First-principles data

When a Hf atom (bonded to 4 Cl, and to 2 O of the surface) of intact adsorbed HfCl4 on bare monoclinic HfO2(001) (coverage 0.95 per nm²) is calculated with r2SCAN ΔSCF on r2SCAN+rVV10 geometries (remark: its lab check passed, but had no case like this; the surface is metastable, as it has a lower form; partly dissociated, with a bond stretched by over 18%; its calibration, in a metal, may not carry over; a bond of the surface opens; less sure for a transition metal in a compound), the BE(Hf 4f7/2) relative to E<sub>vac</sub> of the surface prior to adsorption (single-line experimental calibration) is 22.41 eV.
We ran r2SCAN+rVV10 on the band of the bend of SiH bonded to Ge and two Si (2 modes per cell) at the reacting site before the step H* + H* → H2(g) (at two bonded surface atoms (Ge-H and Ge-H)) on Si(110)–H surface (supercell cross-section 1.3 nm²) (remark: not checked against measurements) and found that its surface-normal component of the infrared intensity per cell is 0.9 km/mol.
We ran ωB97M-V/SMD//B3LYP-D4 on the first intermediate in the aqueous cleavage of the Si-O bond of Si(NH2)(OH)2-OSiH3 (a cluster model of silicon oxynitride) by two HF (3 further explicit waters, etchant at 1 mol/L, its parts already together, associative path; at this point: adduct) and found that its Si-O Wiberg bond order (bond to the leaving group) is 0.68, its IAO partial charge of the central Si is 1.91 e, its IAO charge on the leaving O is -1.03 e and its new-bond Si–F Wiberg index is 0.51.
When gaseous MoOS2 (name: oxodisulfidomolybdenum) is calculated with binary-encounter-Bethe (BEB) theory on G0W0 levels//ωB97X-D3(BJ) (remark: not checked against measurements), the electron-impact ionization rate constant (Maxwellian EEDF, T<sub>e</sub> = 2 eV) is 5.8e-16 m³/s, the electron-impact ionization rate constant (Maxwellian EEDF, T<sub>e</sub> = 3 eV) is 4.4e-15 m³/s, the electron-impact ionization rate constant (Maxwellian EEDF, T<sub>e</sub> = 5 eV) is 2.5e-14 m³/s and the electron-impact ionization rate constant (Maxwellian EEDF, T<sub>e</sub> = 10 eV) is 1.2e-13 m³/s.